DFT results

When a Ti atom (in Cl3Ti; bonded to 3 Cl, and to 3 Au of the surface) of the adsorbed product of the step TiCl4 → TiCl3* + Cl* on bare Au(111) (coverage 0.86 per nm²) is calculated with r²SCAN+rVV10 (remark: the real surface's full reconstruction is left out; the product may have lower forms), the shortest bond length Ti-Cl is 2.19 Å, the longest bond length Ti-Cl is 2.20 Å, the shortest bond length Ti-Au (to the surface) is 2.75 Å, the longest bond length Ti-Au (to the surface) is 2.89 Å and the height above the adsorbate-free surface's top heavy atom is 2.3 Å.